Calculated properties

r²SCAN run on beta-silicon nitride, carbon–aluminum defect pair (C_N–Al_Si), charge 0, on the N site with 3 Si at 1.73 Å (remark: such values missed their lab check) finished: initial-state N 1s binding-energy shift from the perfect crystal (one atom 3.7 Å from the defect's centre) = -0.12 eV
rev-vdW-DF2//r2SCAN+rVV10 run on amorphous Al2O3 with 7.2 OH per nm², tetrakis(dimethylamido)hafnium adsorbed on a full inhibitor layer of acetic acid (bound by AcOH + OH* → C2H3O2* + H2O; 5.4 per nm²), less one molecule per cell,, 1.11 nm² cell (remark: not checked against measurements; one patch of a glass that a learned potential made; the reference layer relaxed to a lower form; the slab has a lower form) finished: molecular adsorption energy (negative if bound) = -0.88 eV
PBE0-D3(BJ)//ωB97X-D3(BJ) run on free-electron attachment to vapor-phase CH2ClCH2Cl releasing one chlorine atom and leaving CH2ClCH2⁻ as a loosely bound adduct of its fragments, parent molecule: 1,2-dichloroethane (remark: not checked against measurements) finished: thermochemical threshold energy at 0 K = 0.81 eV
r²SCAN run on rhodium aluminide in Pm-3m, cubic, [001](110) slip, under 3% tensile strain along the plane's normal, counting the work against that constant stress finished: slip vector length = 2.979 Å
HSE06 ΔSCF on r2SCAN geometries run on amorphous In-Zn oxide (In:Zn = 5:1), In atom (with a share of the trapped electrons; neighbours O at 2.16, 2.19 and 2.25 Å; nearest metal In at 3.01 Å; 1.9 Å from the defect) at an O vacancy (charge 0; the missing O was bonded to 3 In; nearest metals In at 1.9 Å, In at 2.5 Å, In at 2.5 Å, In at 3.1 Å and In at 3.3 Å) (remark: not checked against measurements; a learned potential made the glass; it may ionize in a larger cell) finished: core-level In 3d binding-energy shift (relative to its element's mean in the defect-free film) = -0.41 eV
ωB97X-D3(BJ) run on gaseous GeOI2, name: diiodooxogermanium finished: harmonic wavenumber (mode 1 of 6 in ascending order) = 76 cm-1, harmonic wavenumber (mode 2 of 6 in ascending order) = 160 cm-1, harmonic wavenumber (mode 3 of 6 in ascending order) = 181 cm-1, harmonic wavenumber (mode 4 of 6 in ascending order) = 243 cm-1, harmonic wavenumber (mode 5 of 6 in ascending order) = 311 cm-1, harmonic wavenumber (mode 6 of 6 in ascending order) = 1012 cm-1
PBEsol + spin-orbit coupling + Boltzmann transport run on D022 Al3Hf(112) with one adsorbed H atom per cell, 116 Å² surface cell (remark: the same calculation in r2SCAN missed its lab check on pure metals) finished: diffuseness 1 - p of electron scattering (share of drift momentum lost, 0 if specular) = 0.811, added resistivity times thickness per surface of a thick film (averaged over current directions) = 21.68 μΩ cm nm, added resistivity times thickness per surface of a thick film (current along [11-1]) = 24.93 μΩ cm nm, added resistivity times thickness per surface of a thick film (current along [1-10]) = 18.44 μΩ cm nm, diffuse-scattering cross-section per defect = 10.7 Å², rise in resistivity times thickness over the clean surface's, scaled to one defect per nm² = 2.87 μΩ cm nm
harmonic transition-state theory on r2SCAN+rVV10//rev-vdW-DF2 run on *SiHF3 → *SiHF2 + *F over Rh(211) (remark: the same calculation in rev-vdW-DF2 missed its lab check on barriers; it probably has a faster way to split; DFT didn't follow the whole path; the slab's lower magnetic state isn't used) finished: log10 of the forward rate constant in s⁻¹ (200 °C) = 6.2, log10 of the forward rate constant in s⁻¹ (300 °C) = 7.1, log10 of the forward rate constant in s⁻¹ (400 °C) = 7.8, log10 of the backward rate constant in s⁻¹ (300 °C, per site at unit coverages) = 7.3, log10 of the reaction probability per collision from the gas (300 °C) = -5.0